DFT results

DFT (PBE) run on B4NP3 (R3m) finished: lowest q = 0 optical phonon frequency ν_opt (minus sign if imaginary) = 173.5 1/cm
DFT (PBEsol) run on Cd5ZnS6 (P3m1), (0001) plane strained biaxially by -1% finished: lowest q = 0 optical phonon frequency ν_opt (minus sign if imaginary) = 26.12 1/cm
DFT (PBE) run on NbW2Al (Fm-3m) finished: lowest q = 0 optical phonon frequency ν_opt (minus sign if imaginary) = 94.30 1/cm
DFT (PBEsol) run on CsMgBr3 (P63/mmc), on the lattice of CsCdBr3 finished: lowest q = 0 optical phonon frequency ν_opt (minus sign if imaginary) = 11.53 1/cm, average electronic part of the relative permittivity = 3.101, directionally averaged long-wavelength refractive index = 1.761, linear birefringence (e-ray index minus o-ray index) = 0.020
PET-OMAD-S (machine-learned potential) run on NbW2CN2 (P-6m2) finished: lowest q = 0 optical phonon frequency ν_opt (minus sign if imaginary) = 137.9 1/cm
SevenNet-l3i5 (machine-learned potential) run on Na3B2Ta2NbO12 (Amm2) finished: lowest q = 0 optical phonon frequency ν_opt (minus sign if imaginary) = -88.19 1/cm
DFT (PBEsol) run on HgZnS2 (P3m1), (10-10) plane strained biaxially by -1% finished: lowest q = 0 optical phonon frequency ν_opt (minus sign if imaginary) = 37.03 1/cm
PET-OMat-S (machine-learned potential) run on AlCoPtNi (Pmm2) finished: lowest q = 0 optical phonon frequency ν_opt (minus sign if imaginary) = 125.5 1/cm
PBE+D3(BJ) run on aluminum nitride (AlN), biaxially strained by +1.6% in the (10-10) plane, cell otherwise fixed finished: lowest q = 0 optical phonon frequency ν_opt (minus sign if imaginary) = 234.0 1/cm, average electronic part of the relative permittivity = 4.567 [experiment: unstrained AlN (P63mc): electronic permittivity 4.6]
EAM (force field) run on FeCo2Ni4Cu (Pmm2) finished: lowest q = 0 optical phonon frequency ν_opt (minus sign if imaginary) = 148.0 1/cm
DFT (PBEsol) run on SnSiC2 (R3m) finished: lowest q = 0 optical phonon frequency ν_opt (minus sign if imaginary) = 167.0 1/cm
SevenNet-0 (machine-learned potential) run on RuAl2 (I4/mmm), +2% uniaxial strain along [100], other dimensions held finished: lowest q = 0 optical phonon frequency ν_opt (minus sign if imaginary) = 137.7 1/cm
PET-MAD-S 1.6 (machine-learned potential) run on TiSn2N4 (I-42d) finished: lowest q = 0 optical phonon frequency ν_opt (minus sign if imaginary) = 100.8 1/cm
optB88-vdW run on L12 FePt3 (remark: not the ground state) finished: lowest q = 0 optical phonon frequency ν_opt (minus sign if imaginary) = 97.76 1/cm
DFT-LDA run on hcp gold (P63/mmc) finished: lowest q = 0 optical phonon frequency ν_opt (minus sign if imaginary) = 47.42 1/cm
SevenNet-l3i5 (machine-learned potential) run on InGaAlSb3 (P3m1) finished: lowest q = 0 optical phonon frequency ν_opt (minus sign if imaginary) = 31.16 1/cm
PET-MAD-S 1.6 (machine-learned potential) run on AlB6N4Sb3 (Cm) finished: lowest q = 0 optical phonon frequency ν_opt (minus sign if imaginary) = -77.75 1/cm
DFT (PBEsol) run on InGa2As3 (I-4m2), (001) plane strained biaxially by +1.6% finished: lowest q = 0 optical phonon frequency ν_opt (minus sign if imaginary) = 56.72 1/cm
PBE+D3(BJ) run on GaS (R-3m), +2.4% biaxial strain in the (0001) plane finished: lowest q = 0 optical phonon frequency ν_opt (minus sign if imaginary) = 70.37 1/cm
PBE+D3(BJ) run on Cu2O (Pn-3m), +0.75% uniaxial strain along [001] finished: lowest q = 0 optical phonon frequency ν_opt (minus sign if imaginary) = 63.08 1/cm
PET-OMat-S (machine-learned potential) run on Ta2WCrN2 (P4mm) finished: lowest q = 0 optical phonon frequency ν_opt (minus sign if imaginary) = 104.4 1/cm
DFT (PBEsol) run on Cd2ZnTe3 (I-4m2), -2% strain applied along the [001] axis finished: lowest q = 0 optical phonon frequency ν_opt (minus sign if imaginary) = 29.88 1/cm
EAM (force field) run on CoAgCu (Imm2) finished: lowest q = 0 optical phonon frequency ν_opt (minus sign if imaginary) = 126.7 1/cm
GFN1-xTB (tight binding) run on wurtzite gallium arsenide (P63mc), -0.75% strain applied along the [11-20] axis finished: lowest q = 0 optical phonon frequency ν_opt (minus sign if imaginary) = 46.68 1/cm